Computed values

Task: estimate the ωB97X-D3(BJ) result for gaseous Hf(OMe)4(CO) (name: carbonyltetramethoxohafnium).
Answer: center-to-ligand d_min(Hf–O) 1.928 Å, maximum centre-to-ligand Hf–O distance 1.940 Å, r(Hf-C) (center to ligand) 2.914 Å, minimum bond angle θ(C–Hf–O) 68 deg, max. bond angle C-Hf-O 175 deg and smallest O–Hf–O valence angle 106 deg

Task: estimate the r2SCAN ΔSCF result for an O atom (bonded to 1 Hf at 1.93 Å, 1 Ti at 2.00 Å and 1 La at 2.18 Å; bonded to the added La; 1.9 Å into the monoclinic HfO2(010) from the electrode's outer plane) at La on Hf's site (2.8 Å into the monoclinic HfO2(010) from the electrode's outer plane) in a stack of HfO₂ (monoclinic, (010) orientation) between TiN(001) electrode layers (remark: atoms' shifts narrowly missed their lab check; one small model of the interface; the stack has a lower, rebuilt form; the shift's zero is unsure by a few tenths of an eV).
Answer: binding-energy shift of the O 1s photoelectron line from its mean position in defect-free m-HfO₂(010) at 3–5.5 Å from the metal -1.02 eV

Q: What does transition-state theory on HSE06-D3(BJ)//r2SCAN+rVV10 give for the reaction Ru(EtCp)* + H2 → RuH(EtCp)* + H* (with that H on an atom that held the fragment) on methylated amorphous SiO2 (a model of SiOCH), with 2.8 Si-CH3 and 1.4 OH per nm², carrying the product of O-H* + Ru(EtCp)2 → O-Ru(EtCp)* + EtCpH (1.45 nm² cell, gas at 10 Pa) (remark: not checked against measurements; one patch of a glass that a learned potential made; the precursor's own reaction is doubtful; the product can fall back, so it assumes a further step that takes 1 s; the slab may have a lower form)?
A: The log10(net TOF / s⁻¹) at 150 °C, without competing reactions is -14.9, the log10(net TOF / s⁻¹) at 250 °C, without competing reactions is -14.0, the log10(net TOF / s⁻¹) at 350 °C, without competing reactions is -13.4 and the log10(net TOF / s⁻¹) at 450 °C, without competing reactions is -13.0.

Q: What does RPBE ΔSCF on r2SCAN+rVV10 geometries give for a C atom (bonded to O and W; one of 4 alike) of intact adsorbed W(CO)6 on bare Cu(111) surface (coverage 1.14 per nm²) (remark: its lab check passed, but had no case like this; at best metastable, as a reacted form is lower)?
A: The C 1s BE (vs. EF, one-point calibration to experiment) is 286.10 eV.

Q: What does r²SCAN give for a Ga atom (bonded to 4 O; 2.72 Å from the defect) at interstitial H (charge -1; as a hydroxyl; nearest metals Ga at 2.4 Å, In at 2.6 Å, Ga at 2.7 Å, Ga at 2.9 Å and Zn at 3.1 Å) in amorphous InGaZnO₄ cooled from the melt at 3 K/ps (remark: such values missed their lab check; a learned potential made the glass; metals trap two of the electrons, and in HSE06 such forms are almost never as stable as charge +1)?
A: The NQCC C_Q for Ga-71 is -29.4 MHz and the quadrupolar asymmetry parameter ηQ is 0.29.

Task: estimate the RPBE on rescaled r2SCAN geometries result for P bound to the Ni vacancy in NiAl (No. 221) (P next to 8 Al and 6 Ni) (remark: not checked against measurements).
Answer: ZPE-uncorrected E_bind(P_i–vacancy) with attraction taken as positive 2.72 eV and P–vacancy binding energy (relative to interstitial P, positive for attraction, with r2SCAN ZPE correction) 2.76 eV

Task: estimate the r2SCAN+rVV10//rev-vdW-DF2 result for the reaction SiClI* → SiI* + Cl* on Ni/Si-terminated NiSi(111) (remark: the same calculation in rev-vdW-DF2 missed its lab check; the surface itself rearranges; a bond is so stretched that an adsorbate may be little more than its pieces; no saddle, as the path falls straight to the products; further bonds break past the saddle).
Answer: proposed-path barrier height above the adsorbed initial state 0.26 eV

Task: estimate the HSE result for nitrogen incorporated in place of oxygen in an amorphous In-Ga-O network (In-to-Ga ratio of 3 to 1) (mean over 3 sites with 1 In + 2 Ga around the replaced O) (remark: a learned potential made the glass; not checked against measurements, and a related check on crystals missed; the sites that gave a value needn't be typical).
Answer: reaction energy for filling the oxygen vacancy with ½N₂ (charge state 0 → -1, Fermi level at the CBM, negative if favorable) 0.55 eV

Task: estimate the ωB97M-V//ωB97X-D3(BJ) result for the gas-phase ion-pair formation e⁻ + SiCl3(OtBu) → SiCl3⁻ + OtBu⁺ (rearranged) + e⁻ (remark: not checked against measurements).
Answer: thermodynamic threshold energy at 0 K 7.94 eV

Q: What does transition-state theory with Eckart tunneling on r2SCAN-D4//ωB97X-D3(BJ) give for the gas-phase formation of Al(SiH₃)(CH₃)₂ and SiH₃Cl from Al(CH₃)₂Cl and Si₂H₆ by silylation (remark: not checked against measurements)?
A: The decadic logarithm of the reaction rate constant in cm³ per molecule per second at 100 °C in the high-pressure limit is -33.4, the decadic logarithm of the reaction rate constant in cm³ per molecule per second at 200 °C in the high-pressure limit is -29.4, the decadic logarithm of the reaction rate constant in cm³ per molecule per second at 300 °C in the high-pressure limit is -26.7 and the decadic logarithm of the reaction rate constant in cm³ per molecule per second at 400 °C in the high-pressure limit is -24.8.

Task: estimate the r²SCAN result for C on Al's site next to F on O's site in α-Al2O3 (R-3c) (charge +2, C1 symmetry, local vibrational mode: the 3rd highest of 3, mostly of atoms other than the defect's C and F) (remark: its lab check passed, but had no case like this).
Answer: ω_harm 1043 1/cm

Q: What does DFT-LDA give for Lu-doped layered hexagonal GaN (8.33% of cation sites, layers held flat) (clamped to the wurtzite phase's (0001) plane at 0% biaxial strain, one quasi-random Ga44Lu4N48 cell) (remark: not checked against measurements)?
A: The total energy relative to the wurtzite-structure film is 514.2 meV per formula unit.

Q: What does optB88-vdW//rev-vdW-DF2 give for the reaction TiF₄(g) + 4/3 Si₃H₈(g) → TiSi₂(s) + 2 SiF₂(g) + 16/3 H₂(g), per TiF₄ consumed (remark: this method missed its lab check, putting depositions too far uphill)?
A: The electronic contribution to the reaction energy is 1.64 eV, the reaction free energy at 200 °C with each gas at 1 bar is -1.27 eV, the reaction free energy at 300 °C with each gas at 1 bar is -1.81 eV and the reaction free energy at 400 °C with each gas at 1 bar is -2.36 eV.

Q: What does rev-vdW-DF2//r2SCAN+rVV10 give for the reaction [C5H7O2]* + Mo(MeCp)(CO)2(NO) → [C5H7O2]Mo(MeCp)(CO)(NO)* + CO (Mo(MeCp)(CO)2(NO) = dicarbonyl(methylcyclopentadienyl)(nitrosyl)molybdenum) at a full inhibitor layer of acetylacetone (enol) (bound by Hacac → C5H7O2* + ½ H2; 3.4 per nm²), less one molecule per cell, on TiN (100), bare (1.78 nm² cell) (remark: not checked against measurements; other bonds change too)?
A: The energy change of reaction from isolated reactants to adsorbed products is 1.26 eV and the ΔE, separated reactants → separated products is 1.38 eV.

Q: What does LAK on r2SCAN geometries give for a Zn atom (bonded to 4 O at 1.87 to 2.08 Å) in amorphous oxide with a metal composition of In:Ga:Zn = 3:1:2 (defect-free, quenched sample 4) (remark: such values missed their lab check; a learned potential made the glass)?
A: The ⁶⁷Zn quadrupole coupling C_Q (eQV_zz/h) is 22.0 MHz.

Q: What does RPBE//rev-vdW-DF2 give for the reaction SiClCH3* → SiCH3* + Cl* on Co/Si-terminated CoSi(100)?
A: The barrier height from the adsorbed reactant to the transition state is 0.16 eV.

Task: estimate the r2SCAN+rVV10 result for an isolated slab with 5 metal-atom layers built from bulk ferroelectric Pca21 HfO₂ in the (111) orientation (polar axis c, with 3 H2O taken up on each face per 45 Å² cell) (remark: not checked against measurements).
Answer: effective coordination number (ECoN) of cation layer 1 from the positive polar face 6.3, effective coordination number (ECoN) of cation layer 2 from the positive polar face 6.5, effective coordination number (ECoN) of cation layer 3 from the positive polar face 6.6, effective coordination number (ECoN) of cation layer 4 from the positive polar face 6.6 and effective coordination number (ECoN) of cation layer 5 from the positive polar face 6.6

Task: estimate the ωB97M-V//ωB97X-D3(BJ) result for the ion-pair process e⁻ + GeF₄(PH₃) → [GeF₄]⁻ + [PH₃]⁺ + e⁻ (gas phase) (remark: not checked against measurements).
Answer: thermodynamic threshold energy at 0 K 8.42 eV

Q: What does transition-state theory on RPBE//r2SCAN+rVV10 give for the reaction Si-H* + Si2Cl6 → Si-Si(SiCl3)Cl2* + HCl (ligand exchange on a hydrogen-ended surface; SiCl3 = trichlorosilyl) on Si(100)-(2×1), with one H on each dimer atom (1.18 nm² cell) (remark: not checked against measurements)?
A: The log₁₀ of the rate of crossing the barrier from the gas, per free site, in s⁻¹, at p = 1 Torr and T = 100 °C is -36.1, the log₁₀ of the rate of crossing the barrier from the gas, per free site, in s⁻¹, at p = 1 Torr and T = 200 °C is -28.3, the log₁₀ of the rate of crossing the barrier from the gas, per free site, in s⁻¹, at p = 1 Torr and T = 300 °C is -23.2 and the log₁₀ of the rate of crossing the barrier from the gas, per free site, in s⁻¹, at p = 1 Torr and T = 400 °C is -19.6.

Task: estimate the r2SCAN+rVV10 result for a freestanding (110)-oriented rutile TiO₂ (P42/mnm) film 4 cation layers thick (2×1 cell, with 1 H2O taken up on each face per 38 Å² cell) (remark: not checked against measurements).
Answer: ECoN in cation layer 1 from the surface (mean of both sides) 5.3 and ECoN in cation layer 2 from the surface (mean of both sides) 5.6

Task: estimate the PBEsol + Boltzmann transport with a constant mean free path result for Pd₃In (No. 221) (r2SCAN structure) (remark: not checked against measurements).
Answer: relative resistivity change in a transverse magnetic field (orbital effect, averaged over three axes, B times mean free path of 100 T nm) 1.5 %, relative resistivity change in a transverse magnetic field (orbital effect, averaged over three axes, B times mean free path of 1000 T nm) 38 %, longitudinal orbital MR ratio [ρ(B) − ρ(0)]/ρ(0) at Bℓ = 100 T nm, three-axis mean 0.67 % and longitudinal orbital MR ratio [ρ(B) − ρ(0)]/ρ(0) at Bℓ = 1000 T nm, three-axis mean 14 %

Task: estimate the optB88-vdW//rev-vdW-DF2 result for the bond scission of adsorbed CH₃CH₂CH₂ that gives CH₃CHCH₂* and H* on ruthenium (10-15) (remark: the same calculation in rev-vdW-DF2 missed its lab check).
Answer: barrier height from the adsorbed reactant to the transition state 0.08 eV

Task: estimate the rev-vdW-DF2 result for the reaction H2* → 2 H* on Mo(110) precovered with 8.0 O per nm² (1.12 nm² cell) (remark: getting through the layer probably has a higher barrier).
Answer: H···H distance in the TS, breaking bond 1.03 Å, abs(ν_imag) at the TS, rigid slab 715 1/cm, net adsorbate charge at the transition state from Bader analysis -0.27 e and zero-point vibrational energy correction to the forward reaction barrier -0.01 eV

Task: estimate the r2SCAN+rVV10 result for the reaction B-N + HF → B-F + H-N of one molecule with one B-N bond in amorphous SiBCN with 8 at.% H (Si₂₈B₂₄N₅₄C₈H₁₀ model) (at one 1.51 Å bond picked as typical, with the attacked B bonded to 2 N and 1 C, and the leaving N to 1 B and 2 Si at angles of 124° and 140° to the bond) (remark: this method missed its lab check on reaction energies; the glass is a bond-switching model; this glass's gap and easiest reactions may be those of defects; the attacked bond doesn't fully break).
Answer: reaction energy ΔE referenced to the isolated molecule and the bare glass, negative if favorable -0.86 eV